According to r2SCAN, the P_Si–C_i pair in 4H-SiC (P63mc, #186) (4H polytype, charge 0, Cs symmetry) has a bond length r(C–C) in the defect center of 1.403 angstrom, a shortest P–C bond length at the defect of 1.663 angstrom and a total magnetic moment (spin contribution) of 1 μ_B. According to PBE0-D3(BJ)/SMD//B3LYP-D4, the aqueous cleavage of the Hf-N bond of Hf(NH2)3-NHHf(NH2)3 (a cluster model of a nitrogen-rich nitride of Hf) by HF with H3O⁺ (3 further explicit waters, etchant at 1 mol/L, its parts already together, a path on which the metal first binds the new group) (remark: this method missed its lab check; the metal has fewer neighbors than in many solids, so may react far more easily than its film; the metal may hold too few waters; ωB97M-V's barriers on metals are below measured ones; forms with a further bridge, which can be much lower, were left out) has a Gibbs energy of activation at 25 °C taken as the largest increase from the reactants or any preceding minimum of 41.3 kJ/mol and a decadic logarithm of the Eyring–Polanyi rate per bond in s⁻¹ at 25 °C with the pre-formed etchant complex at 1 mol dm⁻³ of 5.6.